DFT results

atomic H on the Si-terminated C54-TiSi<sub>2</sub>(111) surface precovered with 8.8 Si atoms/nm², in-plane cell area 1.36 nm²; rev-vdW-DF2; net Bader charge on the adsorbate -0.59 e; work function change on adsorption -0.10 eV; highest harmonic wavenumber of the adsorbate 2063 cm-1
Na on Ta's site in amorphous Cu50Ta50, mean over sites; r²SCAN (remark: not checked against measurements; a learned potential made the glass; only 2 sites gave a value); substitution energy (against bulk Na and bulk Ta) 2.61 eV
gaseous SiH2; ωB97X-D3(BJ); dipole moment 0.27 D
α-Ga2O3 (R-3c), Fe on Ga's site; DD-RSH-CAM (remark: less sure for a partly filled d or f shell; the host's gap may be too wide; this method missed its lab check); transition level above valence band (0/-1) 5.11 eV; transition level below conduction band (0/-1) 0.79 eV [experiment: Ga2O3 (β, C2/m): defect level below the conduction band 0.8 eV (for Fe, deep acceptor, mainly on octahedral Ga(II) site), defect level below the conduction band 0.8 eV (single crystal, for Fe, acceptor, Fe on Ga site, E2 electron trap, approximate)]
Mg-doped antipolar orthorhombic Pbca Hf<sub>0.5</sub>Zr<sub>0.5</sub>O<sub>2</sub> with 3.12% Mg on the cation sites and 1.56% charge-compensating O vacancies on the O sites, polar-phase (001) in-plane lattice, ε<sub>∥</sub> = -3%, this phase in its lowest-energy epitaxial orientation, single quasirandom Zr<sub>16</sub>Hf<sub>15</sub>MgO<sub>63</sub> supercell; r²SCAN+rVV10; effective coordination number of Mg 5.9; mean bond length of Mg 2.120 Å; effective coordination number of Hf 6.7; mean bond length of Hf 2.120 Å; effective coordination number of Zr 6.8; mean bond length of Zr 2.140 Å
vacancy-compensated Pb-doped Pca2₁ HfO<sub>2</sub>, Pb on 9.38% of cation sites and vacancies on 4.69% of O sites, σ = 0, one Hf<sub>29</sub>Pb<sub>3</sub>O<sub>61</sub> SQS supercell, coherent polarization reversal with polar/spacer layer exchange; PBEsol (remark: the same calculation in r2SCAN+rVV10 missed its lab check; real films switch at far lower fields); intrinsic coercive field from the path's steepest slope (forward) 8.7 MV/cm; intrinsic coercive field from the path's steepest slope (backward) 4.1 MV/cm
2L-WS<sub>2</sub> on 1L-MoS<sub>2</sub> (AbA BaB AbA stacking), stacking notation starts at the bottom, capitals mark anions, common in-plane lattice imposed on the layers; rev-vdW-DF2 (remark: not checked against measurements); spacing between the facing atomic planes of layers 1 and 2 (from the bottom) 3.052 Å; spacing between the facing atomic planes of layers 2 and 3 (from the bottom) 3.056 Å
reaction of MoCl<sub>5</sub> with SiH<sub>2</sub>Cl<sub>2</sub> to form Mo(SiHCl<sub>2</sub>)Cl<sub>4</sub> and HCl in the gas phase; transition-state theory with Eckart tunneling on PW6B95-D3(BJ)//ωB97X-D3(BJ) (ωB97X-V for some structures) (remark: not checked against measurements); log10 of the rate constant in cm³ molecule⁻¹ s⁻¹ (100 °C, high-pressure limit) -27.0; log10 of the rate constant in cm³ molecule⁻¹ s⁻¹ (200 °C, high-pressure limit) -24.5; log10 of the rate constant in cm³ molecule⁻¹ s⁻¹ (300 °C, high-pressure limit) -22.8; log10 of the rate constant in cm³ molecule⁻¹ s⁻¹ (400 °C, high-pressure limit) -21.6
amorphous 1:3:6 indium-gallium-zinc oxide, O atom (bonded to 1 In, 1 Ga and 2 Zn; 2.97 Å from the defect) at interstitial H (charge -1; as H on metal; nearest metals Zn at 1.7 Å, In at 1.9 Å, Zn at 2.8 Å, Zn at 2.9 Å and Zn at 3.2 Å); LAK on r²SCAN geometries (remark: such values missed their lab check; a learned potential made the glass; usually not the lowest form at this charge); quadrupole coupling C_Q of ¹⁷O -1.99 MHz
Al2O3 on GaN(0001), Al atom (bonded to 4 O at 1.86 to 2.05 Å; 1.7 Å from the defect's centre; 4.1 Å into the amorphous Al2O3 from the interface at the Ga face (0001) of GaN) at an O vacancy (charge 0; 3.6 Å into the amorphous Al2O3 from the interface at the Ga face (0001) of GaN) in a stack; HSE06 ΔSCF (remark: atoms' shifts narrowly missed their lab check; one small model of the interface; the glass has partly ordered; the frozen core made Al's shifts 12% off in test molecules); core-level Al 2p binding-energy shift (relative to the mean line inside the amorphous Al2O3 without the defect) -0.95 eV
gaseous FeI(CO)2⁺, quintet, cation of: dicarbonyliodoiron; ωB97X-D3(BJ); Fe-I distance 2.401 Å; Fe-C distance (center to ligand) 2.116 Å; C-Fe-C angle 138 degrees; C-Fe-I angle 111 degrees
the reaction Co(CH3N(CH2)CH2CH2N(CH3)CH3)* → Co* + CH3N(CH2)CH2CH2N(CH3)CH3* on Si-terminated CoSi2(111); harmonic transition-state theory on optB88-vdW//rev-vdW-DF2 (remark: the same calculation in rev-vdW-DF2 missed its lab check on barriers); log10 of the forward rate constant in s⁻¹ (200 °C) 3.9; log10 of the forward rate constant in s⁻¹ (300 °C) 5.5; log10 of the forward rate constant in s⁻¹ (400 °C) 6.7; log10 of the backward rate constant in s⁻¹ (300 °C, per site at unit coverages) 9.1
aqueous conversion of [Cu(C3H4N2)2(H2O)4]²⁺ (octahedral, doublet, ligand bound by 2 ring N, protonated at ring N ×2) to [Cu(C3H4N2)2(H2O)3]²⁺ (square pyramidal, doublet, ligand bound by 2 ring N, protonated at ring N ×2), balanced by liquid water; ligand, in any protonation state: imidazole; LC-ωPBE-D3(BJ)/SMD//B3LYP-D4 with no outer waters (remark: not checked against measurements); standard Gibbs energy change at 25 °C -5.3 kJ/mol
tBuNH2 adsorbed on Si(100)-(2×1), with one Cl on each dimer atom, coverage 0.85 per nm², reacted: its N on 1 Si, Cl came loose from the slab, and in the surface 1 Si-Cl bond opened; HSE06-D3//r²SCAN+rVV10 (remark: not checked against measurements; other products may be lower); reactive adsorption energy from the gas (negative if exothermic) -0.38 eV
low-density non-crystalline InGaZnO<sub>4</sub> (mass density 5.53 g/cm³), O atom (of a hydroxyl; neighbours Ga at 1.88 Å (which has 4 O), In at 2.18 Å (5 O); H at 0.988 Å; 0.99 Å from the defect) at interstitial H (charge +1; as a hydroxyl; nearest metals Ga at 2.3 Å, In at 2.8 Å, In at 2.9 Å, In at 3.2 Å and In at 3.3 Å); HSE06 ΔSCF on r²SCAN geometries (remark: a learned potential made the glass; without the cell's charged background, about 0.2 eV higher per unit of positive charge); core-level O 1s binding-energy shift (relative to its element's mean in the defect-free film) 1.37 eV
rhodium aluminide (Pm-3m, No. 221), freestanding 0.63 nm thick membrane with (110) surface orientation, made, thickness: 3 atomic layers, top-side adsorbate: ordered F at 8 atoms/nm², temperature: 300 K, transport direction: [1-10]; r²SCAN (remark: not checked against measurements); ballistic conductance per width 3.04 G₀/nm; ballistic conductance per cross-sectional area 0.373 ×10¹⁵ S/m²; ratio to the bulk's ballistic conductance per area 0.907; ratio to the bulk's conductivity (at the same constant relaxation time) 0.696; ratio to the clean film's ballistic conductance (along the same crystal direction) 0.575
interstitial Mg in fluorinated silica glass (SiOF) containing 7% F, total cell charge 0, mean over cells of the lowest-energy site; PBEsol on r²SCAN geometries (remark: not checked against measurements; the glass is a bond-switching model); solution energy (against bulk Mg) 0.81 eV; solution energy (against a free Mg atom) -0.91 eV
amorphous HfO<sub>2</sub> with 6.7×10¹⁴ OH/cm², reaction Hf(NMe2)4 → HfC8H24N4(H)* (in which the surface's O-H bond parts, with what it took from the surface in brackets; Hf(NMe2)4 = tetrakis(dimethylamido)hafnium) at a full inhibitor layer of aniline (bound by aniline + OH* → C6H6N* + H2O; 4.2 per nm²), less one molecule per cell,, A = 1.19 nm² per cell; optB88-vdW//r²SCAN+rVV10 (remark: not checked against measurements; one patch of a glass that a learned potential made); reaction energy (from the separated reactants to the adsorbed products) -1.54 eV
wurtzite AlN:Zn (18.8% of cation sites) with compensating N vacancies (6.25% of N sites), fully relaxed Al<sub>39</sub>Zn<sub>9</sub>N<sub>45</sub> supercell, one special quasi-random structure; r²SCAN+rVV10; longitudinal sound speed along c at open circuit 9.49 km/s
amorphous 4:2:3 indium-gallium-zinc oxide, In atom (bonded to 6 O at 2.10 to 2.32 Å) (the lower in coupling of 2 such), quenched structure 5, no defects; r²SCAN (remark: such values missed their lab check, which had only other elements; a learned potential made the glass); quadrupole coupling C_Q of ¹¹⁵In -195 MHz; field-gradient asymmetry η 0.82
gaseous ethylmethylamine (HNEtMe), C atom (bonded to 2 H, N and C), one molecule in free space; RPBE ΔSCF on r²SCAN+rVV10 geometries; core-level C 1s binding energy (from the vacuum level, calibrated to one measured line) 291.26 eV; core-level C 1s binding-energy shift (relative to C bonded to 4 H in gaseous CH4) 0.42 eV
zinc-blende GaAs (F-43m), vacancy of As, charge 0, spin 1/2, about Cs symmetry, nucleus: Ga with 3 As at 2.48 to 2.49 Å, with the most spin; PBEsol on HSE06 geometries (remark: this charge is never the stable one); net spin on the atom (in its Voronoi cell) 0.333 electrons
the aqueous cleavage of the Si-O bond of Si(CH3)3-OSiH3 (a cluster model of a low-k organosilicate) by water (helped by H2PO4⁻), 3 further explicit waters, etchant at 1 mol/L, direct path with no adduct; r²SCAN-D4/SMD//B3LYP-D4 (remark: this method missed its lab check); Gibbs energy barrier at 25 °C (largest rise from the reactants or any minimum reached first) 130.9 kJ/mol; log10 of the Eyring rate per bond in s⁻¹ (25 °C, 1 mol/L of etchant) -10.1
Si dangling bond with two Si and one O back bonds near the Si(001)/HfO<sub>2</sub> interface, 0.5 Å beneath the top (001) surface of Si in contact with HfO<sub>2</sub>, interface 1; TASK (remark: one site in one model; the same calculation in HSE06 failed its lab check); effective correlation energy U (charge 0) 0.94 eV
gas-phase dissociative electron attachment e⁻ + SH(NEtMe) → SH⁻ + NEtMe; r²SCAN-D4//ωB97X-D3(BJ) (remark: not checked against measurements); thermochemical threshold energy at 0 K 0.04 eV
gas-phase dissociative electron attachment e⁻ + Sn(allyl)Me3 → Sn(allyl)Me2 + CH3⁻; r²SCAN-D4//ωB97X-D3(BJ) (remark: not checked against measurements); thermochemical threshold energy at 0 K 2.75 eV
clean Ir(111), Ta atom (bonded to 5 Cl, and to 3 Ir of the surface) of intact adsorbed TaCl5, 0.98 nm⁻² coverage; r²SCAN+rVV10; shortest bond length Ta-Cl 2.33 Å; longest bond length Ta-Cl 2.56 Å; shortest bond length Ta-Ir (to the surface) 2.51 Å; longest bond length Ta-Ir (to the surface) 2.91 Å; height above the adsorbate-free surface's top heavy atom 2.3 Å
YSi2 (P6/mmm), r2SCAN structure; PBEsol + Boltzmann transport with a constant relaxation time (remark: the same calculation in r2SCAN missed its lab check on Hall coefficients for a constant mean free path; the lattice has imaginary phonons at 295 K in one or more functionals; the mean Hall coefficient's sign depends on the scattering that is assumed); ordinary weak-field Hall coefficient at 295 K (negative if electron-like) (field along a) -0.879 ×10⁻¹⁰ m³/C; ordinary weak-field Hall coefficient at 295 K (negative if electron-like) (field along c) 0.228 ×10⁻¹⁰ m³/C; ordinary weak-field Hall coefficient at 295 K (negative if electron-like) (averaged over directions) -0.510 ×10⁻¹⁰ m³/C
tungsten silicide (I4/mmm, No. 139), migration of a lattice Si atom into a neighboring V_Si site, d = 2.63 Å, Δ(x, y, z) = (-0.5, -0.5, -0.17) in fractional coordinates; r²SCAN + a wind-force scattering model (remark: this method missed its lab check; the scattering model may not suit this case; the calculated sign isn't robust; its sign is often wrong in transition metals); electron-wind coefficient K, the wind's effective charge times the resistivity (negative if pushed along the electron flow) (current along the jump) 1 μΩ cm; electron-wind coefficient K, the wind's effective charge times the resistivity (negative if pushed along the electron flow) (current along c) 48 μΩ cm; electron-wind coefficient K, the wind's effective charge times the resistivity (negative if pushed along the electron flow) (current across c) -15 μΩ cm
gas-phase dissociation AlH(NMe2)2⁻ → AlH(NMe2)⁻ + NMe2; ωB97M-V//ωB97X-D3(BJ) (remark: not checked against measurements; the ion is at best metastable); dissociation energy at 0 K 2.55 eV
gaseous OsI4, name: osmium tetraiodide; ωB97M-V//ωB97X-D3(BJ); Os 5d share of the orbital emptied by vertical ionization 55 %; I 5p share of the orbital emptied by vertical ionization 44 %; root-mean-square radius of the orbital emptied by vertical ionization 2.2 Å
reaction Mo((CH3)3CN)2Cl2* + O* → Mo(CH3C(CH2)(CH3)N)((CH3)3CN)Cl2* + OH* on Mo(110); optB88-vdW//rev-vdW-DF2 (remark: the same calculation in rev-vdW-DF2 missed its lab check); activation barrier from the separately adsorbed reactants 1.50 eV